1. substrate-free HfO2 film 6 cation layers thick, cut parallel to the (-111) plane of the monoclinic P21/c crystal, unpassivated, 44 Å² cell containing 1 Mg_Hf and 1 oxygen vacancy, dopants in the second cation layer from the surface: one-shot HSE06 on r2SCAN+rVV10 orbitals and geometries (remark: not checked against measurements; includes a move of the O vacancy to the surface) Mg incorporation energy from rock salt MgO with monoclinic HfO2 formed 1.285 eV per Mg
2. freestanding ZrO2 membrane with (001) faces and 6 cation layers, derived from the polar oIII polymorph (Pca2_1), bulk P ∥ c, 1×2 cell, 2 × [OH⁻(ads) on the +P face, H⁺(ads) on the −P face] + 1 Mg_Zr + 1 V_O per 53 Å² cell, central layers doped: PBEsol on r2SCAN+rVV10 geometries (remark: not checked against measurements; the doped film is only metastable; includes a rearrangement of a face) Mg incorporation energy from rock salt MgO with monoclinic ZrO2 formed 0.480 eV per Mg